Calculated properties

baddeleyite-type HfO2, (Sn_Hf + H_i) complex, M_tot = 0 μ_B at q = -1, M_tot = 1 μ_B at q = -2, metastable state at q = -1 by HSE (remark: one charge is never the lowest (negative U); the pair isn't bound at some charges; from an extrapolated curve; such values missed their lab check) => E(q = -2, R_eq of q = -1) − E(q = -2, R_eq of q = -2) 1.16 eV, Huang-Rhys parameter for charge state -2, from the relaxed geometry of charge state -1 28
Sb replacing Si at the CoSi2(111)/Ta(110) coincidence interface (Si-terminated CoSi2, bcc Ta), one solute per 1.22 nm² of interface, lattice-matched at 5:8 surface cells with a 24.7° twist, mismatch strain of 0.5% and -1.5% taken up by Ta by RPBE (remark: the same calculation in r2SCAN missed its lab check; an idealized interface, with no sites tried inside the Ta; the conductor would break within itself first) => solute-induced change in the work of separation per solute atom in the Rice-Wang model, solute on the Ta side after fracture (negative = embrittling) -2.24 eV
diamond (C), (N_C + V_C) complex, total magnetic moment 1 μB for q = 0 and 2 μB for q = -1 by DD-r²SCAN (remark: may be a broken-symmetry spin state; such values missed their lab check) => E(q = 0, R_eq of q = -1) − E(q = 0, R_eq of q = 0) 0.12 eV, Huang-Rhys parameter for charge state 0, from the relaxed geometry of charge state -1 1.4, effective harmonic phonon energy of the q = 0 potential energy curve in the 0/-1 configuration coordinate diagram 86 meV, E(q = -1, R_eq of q = 0) − E(q = -1, R_eq of q = -1) 0.11 eV, Huang-Rhys parameter for charge state -1, from the relaxed geometry of charge state 0 1.3, effective harmonic phonon energy of the q = -1 potential energy curve in the 0/-1 configuration coordinate diagram 83 meV
P42/nmc tetragonal HfO2 containing 6.25% magnesium and 6.25% tungsten on the metal sites, stress-free, Hf28Mg2W2O64 SQS supercell, one configuration by r²SCAN+rVV10 (remark: the tetragonal cell is distorted, and is tetragonal only on average) => ECN of O 3.1, mean bond distance of O to its bonded neighbours 2.095 Å
non-crystalline In–Ga–Zn oxide with [In]:[Ga]:[Zn] = 2:1:2, Ga atom (bonded to 4 O; 3.57 Å from the defect) at an O vacancy holding one H (charge +1; as H on metal; the missing O was bonded to 2 In and 1 Zn; nearest metals In at 2.0 Å, Zn at 2.1 Å, In at 2.1 Å, Zn at 2.9 Å and Ga at 3.6 Å) by LAK on r²SCAN geometries (remark: such values missed their lab check; a learned potential made the glass) => NQCC C_Q for Ga-71 -18.3 MHz
4H-SiC in P63mc, Cl on C's site next to a vacancy of Si, on the hexagonal site of Si and the quasi-cubic site of C, net spin 1 μB at charge +2 and 2 μB at charge +1 by HSE (remark: the spin is unsure; may be a broken-symmetry spin state) => (2+/+) charge transition level above the VBM 0.84 eV, (2+/+) charge transition level below the CBM 2.30 eV
InN(0001) surface with hydrogen adatoms, reaction SiH2Cl2(g) + H* → SiH2Cl* + HCl(g) (exchange with a surface group; the molecule's Cl atom bonds to the surface group's H atom, and the rest of the molecule stays on the surface) at a surface In atom, three out of four top-layer atoms carry H, 1.30 nm² simulation cell by transition-state theory on rev-vdW-DF2//r²SCAN+rVV10 (remark: not checked against measurements; other bonds change too; the products lie above the transition state) => log10 of the rate in s⁻¹ per unoccupied site for gas-phase reactant at 1 Torr crossing the barrier at 400 °C 0.1, log10 of the rate in s⁻¹ per unoccupied site for gas-phase reactant at 1 Torr crossing the barrier at 550 °C 0.5, log10 of the rate in s⁻¹ per unoccupied site for gas-phase reactant at 1 Torr crossing the barrier at 700 °C 0.8
AlH2(Me-amd) adsorbed on Al/Cu-terminated θ-CuAl2(101), Me-amd: N,N'-dimethylacetamidinate by r²SCAN+rVV10//rev-vdW-DF2 (remark: the same calculation in rev-vdW-DF2 missed its lab check on binding energies) => harmonic free energy of adsorption at 10 Pa and 200 °C -0.31 eV, harmonic free energy of adsorption at 10 Pa and 300 °C 0.00 eV, harmonic free energy of adsorption at 10 Pa and 400 °C 0.32 eV